| Crystal | Space group | Functional | Result |
|---|---|---|---|
| NbRhZn2 | F-43m, cubic | r2SCAN | elastic constant (C11) 192 GPa; elastic constant (C12) 175 GPa; elastic constant (C44) 88.5 GPa |
| Co2Sb2TaY | Pmn21, orthorhombic | r2SCAN | elastic constant (C11) 240 GPa; elastic constant (C12) 94.9 GPa; elastic constant (C13) 63.1 GPa; elastic constant (C22) 203 GPa; elastic constant (C23) 58.5 GPa; elastic constant (C33) 266 GPa |